F6 Mn1 W1 in No. 148 was studied in HSE06, where its high-frequency dielectric constant equals 2.34, its refractive index n equals 1.53, its birefringence equals 0.025, its normal-incidence reflectivity from ε∞ equals 0.044 and its electronic contribution to the polarizability equals 8.47 Å³ per formula unit.
Pb2SnO4 in P42/mbc (at 300 K) was studied in r²SCAN, where its frequency below which phonons contribute 50% of κL in 100 nm grains equals 43 cm⁻¹ and its frequency below which phonons contribute 90% of κL in 100 nm grains equals 277 cm⁻¹.
Electrons in InSe2 in C2/m was studied in r²SCAN with spin–orbit coupling (remark: The undoped crystal's own electrons and holes change the coefficient by 10 μV/K or more up to 10¹⁸ per cm³ at 600 K and up to 10¹⁹ at 900 K, and the second set's often at heavier doping and lower temperature too. Those values hang on the gap, and on giving electrons and holes the same relaxation time. r2SCAN usually makes a gap too narrow. HSE06 gives these bands a gap of 0.87 eV), where its Seebeck coefficient at 900 K and a carrier concentration of 1e+18 cm⁻³ equals -168 μV K⁻¹, its Seebeck coefficient at 900 K and a carrier concentration of 1e+19 cm⁻³ equals -314 μV K⁻¹, its Seebeck coefficient at 900 K and a carrier concentration of 1e+20 cm⁻³ equals -213 μV K⁻¹ and its Seebeck coefficient at 900 K and a carrier concentration of 1e+21 cm⁻³ equals -107 μV K⁻¹.
Within r²SCAN, C15 ZrZn2 in No. 227 is found to have a F_vib including zero-point energy at 50 K of 28 meV atom⁻¹, a F_vib including zero-point energy at 100 K of 24 meV atom⁻¹, a F_vib including zero-point energy at 200 K of 5 meV atom⁻¹, a F_vib including zero-point energy at 298 K of -26 meV atom⁻¹, a F_vib including zero-point energy at 600 K of -163 meV atom⁻¹ and a F_vib including zero-point energy at 1000 K of -404 meV atom⁻¹.
Within r²SCAN+U, Al2 O5 V1 in No. 63 is found to have a mean force-constant self-term for Al of 319 N/m, a mean force-constant self-term for V of 461 N/m and a mean force-constant self-term for O of 276 N/m.
Ag1 Ca1 La1 Se1 Te2 in No. 63 (evaluated at temperature T = 300 K) was studied in r²SCAN+rVV10, where its frequency at 50% cumulative lattice thermal conductivity equals 34 cm⁻¹ and its frequency at 90% cumulative lattice thermal conductivity equals 108 cm⁻¹.
Within HSE06 with spin–orbit coupling, electrons in the conduction band of Ba3 Mo1 O9 Sc2 in No. 164 is found to have a Seebeck coefficient at 300 K and a carrier concentration of 1e+18 cm⁻³ of -690 μV K⁻¹, a Seebeck coefficient at 300 K and a carrier concentration of 1e+19 cm⁻³ of -492 μV K⁻¹, a Seebeck coefficient at 300 K and a carrier concentration of 1e+20 cm⁻³ of -296 μV K⁻¹ and a Seebeck coefficient at 300 K and a carrier concentration of 1e+21 cm⁻³ of -117 μV K⁻¹.
Within r²SCAN, Th2O(PO4)2 in Cmce is found to have an averaged LO-phonon energy ELO of 65 meV.
Within HSE06 with spin–orbit coupling, hole transport in Pd1 Sn1 Zr1 in No. 216 is found to have a Seebeck coefficient at 300 K and a carrier concentration of 1e+18 cm⁻³ of 555 μV K⁻¹, a Seebeck coefficient at 300 K and a carrier concentration of 1e+19 cm⁻³ of 358 μV K⁻¹, a Seebeck coefficient at 300 K and a carrier concentration of 1e+20 cm⁻³ of 176 μV K⁻¹ and a Seebeck coefficient at 300 K and a carrier concentration of 1e+21 cm⁻³ of 56 μV K⁻¹.
Electrons in the conduction band of wurtz-stannite Ag2CdSiS4 was studied in r²SCAN with spin–orbit coupling, where its Seebeck coefficient at 900 K and a carrier concentration of 1e+18 cm⁻³ equals -449 μV K⁻¹, its Seebeck coefficient at 900 K and a carrier concentration of 1e+19 cm⁻³ equals -256 μV K⁻¹ and its Seebeck coefficient at 900 K and a carrier concentration of 1e+20 cm⁻³ equals -99 μV K⁻¹.
Within r²SCAN+U and HSE06, Ca4 Co1 O14 Si4 Zn1 in No. 81 is found to have a longitudinal piezoelectric e constant maximised over direction of 0.08 C/m², a max. longitudinal piezo coefficient d of 2.0 pC/N, a largest shear piezoelectric strain coefficient of 6.2 pC/N, a hydrostatic charge coefficient dh (absolute value) of 0.0 pC/N, a maximum longitudinal g coefficient of 20.6 mV m/N and a maximum thickness-mode electromechanical coupling coefficient k_t² of 0.0 %.
Within HSE06, Mn1 Ni1 O6 Ti2 in No. 146 is found to have a high-frequency dielectric constant of 5.13, a refractive index n of 2.27, a birefringence of 0.162, a normal-incidence reflectivity from ε∞ of 0.150 and an electronic contribution to the polarizability of 14.5 Å³ per formula unit.